Calculated properties

Sc$_{3}$RuAl$_{2}$ intermetallic (space group P4/mmm)
functional: r2SCAN
cell volume per atom: 18.3 Å^3/atom

MoPt2-type VPt$_{2}$, (010)-plane biaxial strain: -2.25%, cell clamped out of plane
functional: HSEsol
N(E) within ~0.2 eV of E$_{F}$: 0.436 states/eV per atom
mean carrier speed at the Fermi energy: 7.207 10⁵ m/s
total energy per atom referenced to zero strain: 30.62 meV/atom
⟨σ$_{∥}$⟩ (tension positive): -16.86 GPa